(110) zinc-blende CdSe surface (F4̄3m), 10.8-Å-thick slab by PET-OMat-S (machine-learned potential) -> surface energy σ 0.27 J/m²
Hf₃N₄ (I4̄3d), neutral N vacancy, 28-atom simulation cell, N-rich chemical potentials by LDA (remark: doubtful: it includes the strain energy of another functional's geometry) -> defect formation energy 5.44 eV
(110) CuAl₃ surface (P4/mmm), 7.9-Å-thick slab by GGA-PBE (remark: doubtful: it includes the strain energy of another functional's geometry) -> surface energy σ 1.10 J/m²
(101̄0) wurtzite SiC surface, slab thickness 5.4 Å, H-passivated by PET-OMAD-S (machine-learned potential) -> E_surf with the bulk solid and H₂ molecules as reference states -0.023 J/m²
Si3Ge3N8 (Pm), In substituting for Ge (site 2 of 3), 1 in 6 by GGA-PBEsol (remark: doubtful: the moment doesn't fit the electron count, so bands are partly filled on this k-mesh) -> total spin moment per cell 0.669 μ_B, largest single-site spin moment (m_max) 0.150 μ_B
(110) CsLiCrO₄ surface (F4̄3m), 14.5-Å-thick slab by GGA-PBEsol (remark: doubtful) -> calculated bandgap energy 2.14 eV
TiSnS₄ (C2/m), Ga incorporated on the Ti sublattice, x_Ga = 25% by PBE+D3(BJ) -> lattice parameter a 12.51 Å, cell parameter along the b axis 3.565 Å, cell length c 6.227 Å, average distance from the dopant site to its 6 nearest neighbors 2.478 Å, relative variation of the volume per atom -0.899 %
Y₂AuCuSb₄ (P4̄m2), neutral Au antisite on the Sb site (site 3 of 3), vs. pure elements, 32 atoms/cell by GGA-PBEsol -> defect formation energy 0.70 eV
In₆Ga₆S₆Te₅Se (P31m) by HSE (remark: doubtful: it includes the strain energy of another functional's geometry) -> ΔE_mix vs. P6̄m2 InGaSSe and P6̄m2 InGaSTe -0.153 meV/atom
Mn₂Fe₃Co₃ (R3̄m) by GGA-PBEsol -> ΔEf 0.05 eV atom⁻¹
4H-Ag (P63/mmc), Pt substituting for Ag (site 2 of 2), 1 in 36 by GGA-PBE -> lattice parameter a 2.935 Å, cell length c 9.546 Å, average distance from the dopant site to its 12 nearest neighbors 2.913 Å, relative variation of the volume per atom -0.420 %
Al6AsP2Sb3 (Cm), Si substituting for As, 1 in 4 by revPBE+D3(BJ) (remark: doubtful: it includes the strain energy of another functional's geometry) -> energy of substitution 1.28 eV
MoGe (P6/mmm) by LDA (remark: doubtful: it includes the strain energy of another functional's geometry) -> ΔEf 0.04 eV atom⁻¹
Mo₃SiC₄ (P4̄3m) by GGA-PBE -> calculated bandgap energy 0.00 eV
Sn₃Se₂Te (P3̄m1), Br incorporated on the Te sublattice, substitution level 1/4 by PET-OMat-S (machine-learned potential) -> energy of substitution -0.31 eV
(112̄0) ε-Hf₃N₂ surface, 9.6-Å-thick slab by rev-vdW-DF2 -> D(E) averaged from about 0.2 eV below to about 0.2 eV above EF 0.473 states/eV per atom